Simulation summary

Formula	Symmetry	Case	Method	Remark	Result
gas-phase ligand exchange Pt(acac)2 + SiH(CH3)3 → PtH(acac) + Si(CH3)3(OC(CH3)(CHC(CH3)(O)))	-	acac: acetylacetonate	r2SCAN-D4//ωB97X-D3(BJ)	not checked against measurements	transition-state enthalpy at 298 K (relative to the separated reactants, singlet path, step 1 of 2) 99.2 kJ/mol
wurtzite AlN(0001) capacitor with short-circuited Pt(111) electrodes	-	8 cation planes thick, fcc Pt strained to fit the film, abrupt single-domain model, with 2/3 N added for each outermost cation at its top interface, polarized toward the top interface, planes counted from the interface that the polarization points away from	r2SCAN+rVV10	not checked against measurements; an electrode reconstructed	out-of-plane polar cation-anion offset in cation plane 1 0.51 Å; out-of-plane polar cation-anion offset in cation plane 2 0.58 Å; out-of-plane polar cation-anion offset in cation plane 3 0.58 Å; out-of-plane polar cation-anion offset in cation plane 4 0.58 Å; out-of-plane polar cation-anion offset in cation plane 5 0.58 Å; out-of-plane polar cation-anion offset in cation plane 6 0.59 Å
aqueous [GeCl(OH)(H2O)2]	-	seesaw, singlet	ωB97M-V/SMD//B3LYP-D4 with no outer waters	-	HOMO energy -9.023 eV; LUMO energy (may be a diffuse state) 0.881 eV; continuum solvation energy -95.3 kJ/mol; dipole moment 7.85 D
amorphous indium gallium oxide with an atomic In:Ga ratio of 1:2	-	O atom (neighbours Ga at 1.84 Å (which has 5 O), Ga at 1.85 Å (5 O), In at 2.17 Å (6 O)), defect-free, quenched sample 6, 1 eV broadening, energy scale calibrated to ZnO's measured peak	LAK with a full core hole on r2SCAN geometries	not checked against measurements; a learned potential made the glass	peak cross-section of the O K-edge absorption (1st of 3 peaks) 0.95 Mb; peak cross-section of the O K-edge absorption (2nd of 3 peaks) 0.85 Mb; peak cross-section of the O K-edge absorption (3rd of 3 peaks) 0.81 Mb
V_Si near the interface of HfO2 over SiO2 on Si0.75Ge0.25(001) biaxially strained to Si	-	1.6 Å into the Si0.75Ge0.25 from interface 4, the lower (001) face of Si0.75Ge0.25 against SiO2, at a site bonded to 4 Si	HISS	one site in one model; shallow levels aren't counted; includes a wider rearrangement of the stack	stable charge with the Fermi level at the VBM of Si0.75Ge0.25 0.00 e; stable charge with the Fermi level at the CBM of Si0.75Ge0.25 -1 e
hexagonal boron nitride	-	Be(B), at the measured lattice, charge -1, atom: B with 3 N at 1.40 to 1.47 Å, 2.5 Å from the defect	PBEsol ΔSCF on r2SCAN geometries	such values missed their lab check, which had only other elements	core-level B 1s binding-energy shift (relative to the perfect crystal) -1.36 eV
B3 aluminum monophosphide	-	In(Al), neutral	r2SCAN + T-matrix	not checked against measurements	lowest resonant phonon-scattering frequency (sharp or broad, from the scattering phase shifts) 2.5 THz
amorphous indium gallium zinc oxide with an atomic ratio of In:Ga:Zn = 5:1:6	-	Zn atom (neighbours O at 1.92, 1.95, 2.05 and 2.12 Å; nearest metal Zn at 2.80 Å; 2.23 Å from the defect) at interstitial H (charge +1; as a hydroxyl; nearest metals Zn at 2.2 Å, In at 2.5 Å, Zn at 2.5 Å, In at 2.5 Å and In at 2.6 Å)	HSE06 on r2SCAN geometries	such values missed their lab check; a learned potential made the glass	quadrupole coupling C_Q of ⁶⁷Zn 29.2 MHz; field-gradient asymmetry η 0.41
fivefold-coordinated site on the α-AlF3 (01-12) surface	-	reaction Al* + 3 F* + CH3COOH(g) → Al vacancy + AlF2(CH3COO)(g) + HF(g) at a top Al atom (originally bonded to 5 F), 1.92 nm² cell	HSE06-D3(BJ)//r2SCAN+rVV10	r2SCAN+rVV10 missed its lab check on which materials etch	overall reaction energy per atom removed 4.73 eV
cubic elemental tantalum	Im-3m	interstitial helium diffusion	r2SCAN + harmonic transition-state theory	not checked against measurements; rough, as the barrier is comparable to kT	log10 of the diffusivity in m²/s (100 °C) -8.5; log10 of the diffusivity in m²/s (400 °C) -7.9; log10 of the diffusivity in m²/s (800 °C) -7.6; activation energy of diffusion (Arrhenius slope at 400 °C) 0.10 eV; log10 of the diffusion prefactor D0 in m²/s (400 °C) -7.1
GaP (F-43m) with a substitutional selenium concentration of 1.5×10²¹ cm⁻³ (6.25% of the phosphorus sublattice)	-	periodic array of neutral dopants, at the undoped r2SCAN lattice, no spin-orbit coupling	r2SCAN	not checked against measurements	number of free electrons per dopant 1
reaction Ni(CH2CHCH2)(Cp)* → Ni(CH2CCH2)(Cp)* + H* on Ni-terminated δ-Ni2Si(100) (axes b < a < c) precovered with 22.9 Ni per nm²	-	1.05 nm² cell	rev-vdW-DF2	the program warned about an electronic state	C-H distance in the transition state (breaking bond) 1.60 Å; magnitude of the transition state's imaginary frequency (rigid slab) 979 cm-1; net Bader charge on the adsorbate in the transition state -0.64 e; zero-point correction to the forward barrier -0.14 eV
monoclinic zirconium oxide	P2_1/c	(C(O)–Ta(Zr)) defect complex, charge 0, spin 1/2, on the O site with 4 Zr at a mean 2.21 Å, about C1 symmetry, nucleus: Ta with 6 O at 1.95 to 2.28 Å and 1 C at 2.04 Å, part of the defect, 2.04 Å from the atom with the most spin	PBEsol on HSE06 geometries	transition-metal guests' couplings missed their lab check; this charge is never the stable one; the PAW potential made test molecules' isotropic parts too large; the isotropic part lacks core polarization	isotropic ¹⁸¹Ta hyperfine coupling a -56.8 MHz
F-covered AlN(0001) (3 F per 4 topmost Al)	-	surface F atom (bonded to Al; 0.1 Å below the adsorbate-free surface's top heavy atom; F-Al 1.67 Å) beside intact adsorbed HCl, coverage 1.00 per nm²	r2SCAN ΔSCF on r2SCAN+rVV10 geometries	its lab check passed, but had no case like this; the slab has an unscreened polarization field; the slab's own field lowers the top's lines by roughly 0.55 eV against the substrate's; at best metastable, as a reacted form is lower; a bond of the surface opens	core-level F 1s binding energy (from the vacuum level of the adsorbate-free surface, calibrated to one measured line) 690.40 eV
breakup of the free negative ion MgCl(NiPr2)⁻ into Mg(NiPr2) and Cl⁻ fragments	-	-	ωB97M-V//ωB97X-D3(BJ)	not checked against measurements	dissociation energy at 0 K 1.86 eV
Re on Ni's site in amorphous Ni60Nb40	-	mean over sites	PBEsol on r2SCAN geometries	the same calculation in r2SCAN missed its lab check; a learned potential made the glass; only 2 sites gave a value; sites were chosen for an easy hop of the host's atom	activation energy of the vacancy hop relative to Ni's own (barrier difference less binding) -0.14 eV
cubic niobium(IV) carbide	Fm-3m	cadmium diffusing by the vacancy mechanism, on C's site, paired with a vacancy of C	r2SCAN	not checked against measurements	solute-vacancy binding energy (positive if they attract) -0.01 eV
H interstitial in 3:1:2 (In:Hf:Zn) amorphous In-Hf-Zn oxide	-	mean over sites	HSE06 (relaxed in HSE06)	a learned potential made the glass; not checked against measurements; in r2SCAN it would probably ionise first at some sites	lowest single-hop barrier (charge -1, H moves among the metals) 0.95 eV; lowest single-hop barrier (charge -1, from H on metal to a hydroxyl) 1.08 eV
trigonal tantalum heminitride	P-31m	In(N), the lowest of the inequivalent sites	PBEsol on r2SCAN geometries	not checked against measurements	solution energy (against bulk In and N2) 10.63 eV
AbC CbA-stacked bilayer CaI2 with antiparallel layer orientation	-	sites lettered from the bottom, anions in capitals	optB86b-vdW	not checked against measurements; sensitive to the choice of valence shells	energy relative to AbC AcB stacking 77.12 meV per unit cell; interlayer spacing between the facing atomic planes 4.143 Å
diamond-cubic Ge Σ17 (530)/[001] symmetric tilt GB	-	-	r2SCAN	-	shortest Ge-Ge distance 2.40 Å
fluorinated wurtzite ZnO(0001), with 5.6 bridging F per nm²	-	surface Zn atom (bonded to 3 O and F; 1.2 Å below the adsorbate-free surface's top heavy atom; one of 4 alike) beside reacted acetic acid (split into C2H3O2 (on Zn) and H (on F)), coverage 0.92 per nm²	r2SCAN ΔSCF on r2SCAN+rVV10 geometries	its lab check passed, but had no case like this; the slab has an unscreened polarization field; other products may be lower	final-state (screening) part of the Zn 2p3/2 shift (relative to the substrate's own line) 0.39 eV
bare monoclinic HfO2(-111)	-	surface O atom (bonded to 3 Hf, and to Si of the adsorbate; 0.5 Å below the adsorbate-free surface's top heavy atom) beside intact adsorbed SiH2(NHtBu)2, coverage 0.76 per nm²	r2SCAN+rVV10	at best metastable, as a reacted form is lower	shortest bond length O-Hf 2.21 Å; longest bond length O-Hf 2.36 Å; bond length O-Si (to the adsorbate) 1.74 Å
*H2O2 → *OOH + *H on Rh(111) predosed with oxygen to 11.9 atoms nm⁻²	-	1.01 nm² cell	harmonic transition-state theory on rev-vdW-DF2	this method missed its lab check on clean surfaces' barriers	log10 of the forward rate constant in s⁻¹ (200 °C) 2.6; log10 of the forward rate constant in s⁻¹ (300 °C) 4.4; log10 of the forward rate constant in s⁻¹ (400 °C) 5.6; log10 of the reaction probability per collision from the gas (300 °C, if the layer doesn't block it) -6.4
amorphous InGaZnO4 with 6.9 OH/nm²	-	band of the O-H stretch of hydrogen-bonded OH bonded to Ga and In (one mode per cell) at the reacting site after the step O-H* + O-SiH2(NEt2)* → (O)2SiH2* + HNEt2 (earlier: SiH2(NEt2)2 binds at O-H and loses NEt2 as HNEt2), 1.2 nm² cell	r2SCAN+rVV10	such values missed their lab check in r2SCAN+rVV10; one small patch, and a learned potential made the glass; the product may have lower forms	harmonic wavenumber 3317 cm-1; harmonic wavenumber with D in place of H 2421 cm-1
gaseous SbH2	-	name: antimony dihydride	binary-encounter-Bethe (BEB) theory on G0W0 levels//ωB97X-D3(BJ)	this method missed its lab check	peak total electron-impact ionization cross section 6.12 Å²
bare anatase TiO2(101)	-	ordered monolayer of the thiol C11H25NS (R-SH → RS* + H*, R = 11-aminoundecyl, H* on a surface anion), 5.17 molecules per nm², 2 per cell	BEEF-vdW on rev-vdW-DF2 geometries	not checked against measurements; protons moved, so the layer isn't quite the equation's product	reaction energy per molecule (from the uncoated surface and the gas, negative if favourable) -1.02 eV
aqueous oxidation of the Si-H bond of SiH2(CH3)-H (a cluster model of hydrogen-rich SiC or SiCO) by H2O2	-	3 further explicit waters, etchant at 1 mol/L, one-step oxidation	DLPNO-CCSD(T)/CBS//B3LYP-D4 plus ωB97M-V/SMD solvation	this method missed its lab check	Gibbs energy of the reactant complex relative to the separated reactants (25 °C) 28.6 kJ/mol; Gibbs energy of the transition state relative to the separated reactants (Si-O forms, H-O forms, Si-H breaks and O-O breaks, 25 °C) 147.5 kJ/mol; Gibbs energy of the product complex relative to the separated reactants (25 °C) -412.7 kJ/mol
wurtzite-structure GaN containing 4.17 at.% beryllium and 4.17 at.% zirconium relative to total cations	-	stress-free, one quasi-random Ga44Be2Zr2N48 cell	HSE06	not checked against measurements	longitudinal sound speed along c at open circuit 7.99 km/s
dissociation of adsorbed Zr(CH2)(CH3) into adsorbed Zr(CH3) and CH2 on the Al-terminated (110) surface of D0₂₃ ZrAl3	-	-	rev-vdW-DF2	this method missed its lab check; the saddle has no imaginary mode on a rigid slab	activation barrier from the adsorbed reactant 0.89 eV
gas-phase dissociative ionization e⁻ + ZnMePh → ZnPh⁺ + CH3 + 2 e⁻	-	-	CCSD(T)//ωB97X-D3(BJ)	not checked against measurements	thermochemical threshold energy at 0 K 10.33 eV
aqueous cleavage of the Si-H bond of Si(OSiH3)(SiH3)2-H (a cluster model of silicon's native oxide) by F⁻ with NH4⁺	-	3 further explicit waters, etchant at 1 mol/L, its parts already together, associative path	PBE0-D3(BJ)/SMD//B3LYP-D4	this method missed its lab check; no saddle was found, so a constrained structure stands in for it	Gibbs energy of the first transition state relative to the separated reactants (Si-F forms, 25 °C) 57.8 kJ/mol